Calculated properties

According to optB88-vdW//rev-vdW-DF2, Al(CH2CHCH2)(C2H5) adsorbed on Al-terminated Ni2Al3(10-11) (remark: the same calculation in rev-vdW-DF2 missed its lab check) has an energy of formation from Al(s), CH₄(g) and H₂(g) of 2.61 eV. According to PBE0-D3(BJ)/SMD//B3LYP-D4 with no outer waters, the aqueous conversion of [Ti(SO4)(H2O)5]⁺ (octahedral, doublet, ligand bound by 1 sulfuryl O) to [Ti(HSO4)(OH)(H2O)4]⁺ (octahedral, doublet, ligand bound by 1 sulfuryl O, protonated at sulfuryl O) (balanced by liquid water; ligand, in any protonation state: sulfate) (remark: not checked against measurements) has a standard Gibbs energy change at 25 °C of 15.1 kJ/mol. According to HSE06 hybrid DFT, the vacancy–W complex (V(Hf)–W(Hf)) in monoclinic hafnium oxide (net magnetization 1 μB (q = +1), 0 μB (q = 0), metastable geometry for q = 0) (remark: one charge is never the lowest (negative U); the host also self-traps holes; from an extrapolated curve; such barriers missed their lab check, and real ones can be far lower) has a ΔE_b for hole capture, q = 0 (classical, from potential energy curves along the configuration coordinate) of 0.03 eV. At the r2SCAN+rVV10 level, the reaction B-N + HCl → B-Cl + H-N of one molecule with one B-N bond in threefold-coordinated (sp²) amorphous BN (lowest among the bonds of this kind examined) (remark: this method missed its lab check on reaction energies; the glass is a bond-switching model) shows a ΔE_r with respect to the isolated gas molecule and the empty glass host (exothermic if < 0) of -2.53 eV. According to RPBE on r2SCAN geometries, a Ga substitutional in cubic tungsten in Pm-3n, no. 223 (most favorable crystallographically distinct site) (remark: not checked against measurements) has a dissolution energy of Ga, referenced to bulk Ga of 0.68 eV. At the r2SCAN + Landauer transport level, Co in fcc Cu (at the Σ5 (001) twist GB) (substituted for Cu, areal solute concentration 3.13 atoms/nm²) (remark: this method missed its lab check on pure metals' clean boundaries; the functionals differ widely on the added resistance; what a magnetic solute adds depends strongly on the functional; may not be converged) shows a solute contribution to the specific grain boundary resistance of 0.022 fΩ m², a RA of 0.180 fΩ m², an average electron reflection coefficient of 16.6 % and a specific Landauer conductance (per unit area) of 0.9231 ×10¹⁵ S/m². At the r2SCAN meta-GGA level, O interstitial in amorphous In-Ga-Zn-O (In:Ga:Zn = 1:3:6) (site where the 0 charge state forms a peroxide anion, one O coordinated to three Zn at 1.92, 1.95 and 2.24 Å, the other to two Zn at 1.98 and 2.10 Å) (remark: a learned potential made the glass; not checked against measurements, and a related check on crystals missed; one site in one model; includes a lasting rearrangement of the glass) shows a transition level (0/2−) above E_v of 0.42 eV. According to harmonic transition-state theory on r2SCAN+rVV10//rev-vdW-DF2, the reaction Cu(hfac)* + H* → Cu* + Hhfac* on Al/Cu-terminated θ-CuAl2(101) (Hhfac: hexafluoroacetylacetone (enol), hfac: hexafluoroacetylacetonate) (remark: the same calculation in rev-vdW-DF2 missed its lab check on barriers; the saddle is only one stage's, and another may be higher; a lower path, on which other bonds change too, may exist; the barrier may be far too high, as the path may not begin at the reactant's lowest pose; DFT didn't follow the whole path) has a log10 of the site-normalized forward rate constant in s⁻¹ at unit coverages, 200 °C of -12.5, a log10 of the site-normalized forward rate constant in s⁻¹ at unit coverages, 300 °C of -8.0, a log10 of the site-normalized forward rate constant in s⁻¹ at unit coverages, 400 °C of -4.9 and a log10 of the reverse rate constant in s⁻¹ at 300 °C, per site at unit coverages of -2.3.